Calculations on Ni2Co3 (10-11) (space group R-3m) (8.5-Å-thick slab) with LDA (remark: doubtful: it includes the strain energy of another functional's geometry) yield a surface energy of 3.4 J/m2.
Calculations on Al3NdB4O12 (space group R32) with r2SCAN yield a largest spin moment on one atom of 2.908 μB.
With WC, we obtain for the point defect Ag_Sr in SrAl4O7 (strontium dialuminate) (space group C2/c) (1 of 4 replaced) a net spin moment of the cell of 1 μB and a largest spin moment on one atom of 0.412 μB.
Calculations on the point defect Cd_Ag in AgAuF5 (space group C2/c) (1 of 4 replaced) with r²SCAN+D3(BJ) yield a net spin moment of the cell of 1 μB and a largest spin moment on one atom of 0.507 μB.
With PBEsol, we obtain for the (110) surface of Pt2Pd3Cu (space group P4/mmm) (7.8 Å film) a calculated band gap of 0.0 eV.
Calculations on Sn substituting for Si in cubic CaSiO3 perovskite (space group Pm-3m) (1 in 8) with HSE06 (remark: doubtful: it includes the strain energy of another functional's geometry) yield a substitution energy of 4.8 eV.
With DD-r²SCANH, we obtain for ordered Zn0.5Cd0.5O2 (space group P2_1/c) a calculated band gap of 4.7 eV.
Calculations on Cd4Mg2SeTe5 (space group P3m1) with MS0 yield a calculated widest gap near the Fermi level of 0.961 eV and a calculated gap between filled and empty levels of 0.961 eV.
With AM05, we obtain for FeMgRb2H6 (space group P-3m1) a mean electron mass of 1.53 m_e.
With AK13, we obtain for the point defect Cu_Ni in NiCaRb2F6 (space group Fm-3m) (1 of 4 replaced) a net spin moment of the cell of 6.997 μB and a largest spin moment on one atom of 1.771 μB.
Calculations on ZnCdMgSe3 (11-20) (space group P3m1) (10.4-Å-thick slab) with TASK yield an electron affinity of 2.9 eV.
Calculations on In5YLa4 (1 0 1) (space group P4/mmm) (11.2-Å-thick slab) with r²SCAN+SOC (remark: doubtful: it includes the strain energy of another functional's geometry) yield a surface energy of 1.1 J/m2.
With PBEsol+DMFT, we obtain for SnCoY (1 0 0) (space group Pnma) (7.2-Å-thick slab) a largest lasting moment of a d shell in the paramagnet of 0.309 μB, a largest instantaneous moment of a d shell of 1.467 μB and a mass enhancement of the quasiparticles of 1.341.
With r²SCAN+SOC, we obtain for the (10-10) surface of Y3CuAl3Si2 (space group P-62m) (17.8 Å film) a surface energy of 1.2 J/m2.
Calculations on AgBaSbSe3 (0 1 0) (space group P2_1/m) (4.2-Å-thick slab) with HLE17 yield an ionization energy of 5.8 eV.
Calculations on Pb substituting for Bi in Cs2LaBiSe4 (space group P2/m) (1 in 4) with r²SCAN+rVV10 yield a calculated widest gap near the Fermi level of 1.933 eV and a calculated gap between filled and empty levels of 0.000 eV.